Simulation summary

- TiN(111), with a full layer of O in the places of the next N, and H on one O in three, surface Ti atom (bonded to 3 O, and to 2 F and N of the adsorbate; 0.9 Å above the adsorbate-free surface's top heavy atom) beside reacted NF3 (split into F2N (on Ti) and F (on Ti)), coverage 1.08 per nm²: PBEsol ΔSCF on r2SCAN+rVV10 geometries (remark: its lab check passed, but had no case like this; an idealized termination; other products may be lower) Ti 2p3/2 CLS relative to the substrate component 1.25 eV
- bare C54-phase TiSi2(001), surface Ti atom (bonded to 8 Si, and to Cl of the adsorbate; level with the adsorbate-free surface's top heavy atom; one of 3 alike) beside reacted SiHCl3 (split into Cl2HSi (on Si and Ti) and Cl (on Ti)), coverage 0.64 per nm²: PBEsol ΔSCF on r2SCAN+rVV10 geometries (remark: its lab check passed, but had no case like this; the thin slab distorts; the surface is metastable, as it has a lower form; other products may be lower) Ti 2p3/2 CLS relative to the substrate component 0.53 eV
- hydroxylated anatase TiO2(001) at a terminal OH coverage of 4.7 nm⁻², Ti atom (in Cl2Ti; bonded to 2 Cl, and to 2 O of the surface) of the adsorbed product of the step O-H* + O-TiCl3* → (O)2TiCl2* + HCl (earlier: TiCl4 binds at O-H and loses Cl as HCl), coverage 0.78 per nm²: r2SCAN ΔSCF on r2SCAN+rVV10 geometries (remark: not checked against measurements; the real surface's full reconstruction is left out; the product may have lower forms; less sure for a transition metal in a compound) titanium 2p3/2 core-electron binding energy shift (ΔCEBE) from Ti bonded to 4 Cl in gaseous TiCl4 -1.82 eV, Ti 2p3/2 initial-state shift vs. Ti bound to 4 Cl in TiCl4(g) -0.71 eV, Ti 2p3/2 BE shift due to final-state effects, referenced to Ti with 4 bonded Cl neighbors in TiCl4 vapor -1.11 eV